MS2 gives B substituting for C (site 3 of 4) in Hf6TaC7 (C2/m) (14.3% B) a N(E) within ~0.4 eV of EF of 0.167 states/eV per atom. PBEsol predicts that Ge3C (C2/m) has a N(E) within ~0.4 eV of EF of 0.084 states/eV per atom. PBE predicts that neutral H(i) in B2 ruthenium aluminide (32 atoms per supercell) has a N(E) within ~0.4 eV of EF of 0.679 states/eV per atom. PBE gives intermetallic CsBa (Pm-3m) a N(E) within ~0.4 eV of EF of 1.229 states/eV per atom, a polycrystalline shear modulus in the Voigt-Reuss-Hill approximation of 8.19 GPa, a VRH Young's modulus of 18.86 GPa, a mixing enthalpy (reference states: Ba and Cs, both in space group Im-3m) of 238.4 meV/atom, an isotropic Poisson ratio (VRH) of 0.151 and a longitudinal sound velocity vl (polycrystalline) of 2.425 km/s.